Computed values

[B1WC] orthorhombic TlMgKSiTe4 in I222, no. 23, Br incorporated on the Te sublattice (BrTe), 1 out of 16: calculated widest gap near the Fermi level = 1.189 eV, calculated gap between filled and empty levels = 1.189 eV, net spin moment of the cell = 1 μB, largest spin moment on one atom = 0.216 μB